crystal & symmetry & system & theory & remark & result \\
\hline
Cr$_{2}$Fe(001) surface & Fmmm, No. 69 & thickness t = 11.9 Å & r²SCAN & doubtful: the cells may be in different spin or electronic states, so their differences needn't come from the stated change & DOS within ~0.2 eV of E$_{F}$ 0.890 states/eV per atom; spin polarisation near the Fermi level 18.45 %; largest on-site spin moment 2.554 μ_B \\
Fr2Tl3I5 & C2/m & (010) surface, 10.1 Å film & HSEsol & - & ionization energy 5.4 eV \\
NiRhF6 & R-3 & - & HSE06 & - & computed band gap E$_{g}$ 2.0 eV \\
NiZn2Al6 & P31m & neutral Ni-on-Al antisite (4-fold site), 27-atom cell, from the pure elements & LDA & doubtful: it includes the strain energy of another functional's geometry & formation energy E$_{f}$ -0.1 eV \\
TiMnPtAl & F-43m, No. 216 & - & PBEsol & without LO-TO splitting & highest phonon wavenumber at q = 0 (without LO–TO splitting) 326 cm^-1 \\
D022 TaPd$_{3}$ & - & substitutional Sc impurity at the Pd site ($\mathrm{Sc_{Pd}}$) (site 1 of 2), 1 out of 27 & r2SCAN+SOC & - & DOS within ~0.4 eV of E$_{F}$ 0.441 states/eV per atom \\
TaMoW$_{2}$Se$_{8}$ & Pmm2, No. 25 & - & GFN1-xTB (tight binding) & - & bulk modulus K 53 GPa \\
Ta$_{5}$Mo$_{2}$ & - & (0001) film, ~13 Å thick ({111} of the parent cubic lattice) & vdW-DF-C09 & - & work function Φ 3.3 eV \\
alpha-cadmium diphosphide & - & substitutional Li impurity at the Cd site ($\mathrm{Li_{Cd}}$), 1 out of 8 & PET-OMat-S+D3(BJ) (machine-learned potential) & - & substitution energy E$_{sub}$ -0.7 eV \\
D03 Cu$_{3}$Al & - & substitutional vanadium impurity at the Al site, 1 out of 8 & PBEsol & - & DOS within ~0.4 eV of E$_{F}$ 0.365 states/eV per atom; spin polarisation near the Fermi level 16.38 %; largest on-site spin moment 1.911 μ_B \\
CaNiSi$_{2}$ & - & (11-20) film, film thickness ~8 Å, plane indexed on the ordered lattice, La replacing the outermost Ca atoms & HSE06 & - & work function Φ 3.6 eV \\
TlHgGaF$_{6}$ & P312, No. 149 & substitutional In impurity at the Tl site ($\mathrm{In_{Tl}}$), 12.5% In-doped & HSE06 & - & computed largest energy gap near the Fermi level 3.288 eV; computed highest occupied to lowest unoccupied eigenvalue gap 3.288 eV \\